{"compound": "triclinic ZrTiMo2O10", "space_group": "No. 2", "method": "r2SCAN+rVV10", "K0 [GPa]": 74}
{"compound": "monoclinic TlV3O9", "space_group": "No. 15", "method": "DFT-r2SCAN", "volume per atom [A^3/atom]": 17}